DFT-HSE06 predicts that the (11-20) surface of ScAlN2 in P3m1 (5.0 Å film) has an ionization potential of 4.90 eV.
optB88-vdW predicts that RuNi2Cu2Al5 in Amm2 (remark: doubtful: it includes the strain energy of another functional's geometry) has a ΔE_f of -0.50 eV per atom.
Measurements on BaO (Fm-3m) find an ionisation energy of 5 eV (photoemission threshold). mBEEF predicts that the (10-10) NiAs-type BaO surface (13.0-Å-thick slab) has an ionization potential of 1.99 eV.
PET-OMAD-S (machine-learned potential) predicts that Pb_{Pt} in A15 PtMo3 in Pm-3n, no. 223 (on 1 of 8 sublattice sites) has a substitutional energy of 2.23 eV.
SG4 gives the (10-10) surface of Mo2CoNi2Si4 in P-3m1 (13.0 Å film) a work function Φ of 4.64 eV.
EAM (force field) predicts that W4TaZr in P6_3mc, no. 186 has a mean atomic volume of 18.1 Å3/atom.
DFT-r2SCAN predicts that the (0001) W3Ti surface in R-3m, no. 166 (5.5-Å-thick slab) has a work function Φ of 3.95 eV.
DFT-r2SCAN gives neutral F_{i} in Y2SiMoO8 in C2, no. 5 (relative to the pure elements, supercell of 24 atoms) a formation energy of 0.80 eV.